Calculated properties

PBEsol gives a substitutional Ta impurity at the Nb site in A15 Nb₃Ge (1 out of 24) a D(E) averaged from about 0.4 eV below to about 0.4 eV above E_F of 1.092 states/eV per atom.

r²SCAN gives CaPd₂GaGe (space group P4/nmm) a D(E) averaged from about 0.4 eV below to about 0.4 eV above E_F of 0.501 states/eV per atom.

r²SCAN+rVV10+SOC predicts that a substitutional Ir impurity at the Pt site in PtSi₂ (space group Pnnm) (1 out of 8) has a D(E) averaged from about 0.4 eV below to about 0.4 eV above E_F of 0.311 states/eV per atom.

LDA predicts that a neutral Pd-site vacancy (13-fold site) in Y₂Pd₆B (space group P4/mmm) (periodic cell with 36 atoms) has a D(E) averaged from about 0.4 eV below to about 0.4 eV above E_F of 0.359 states/eV per atom.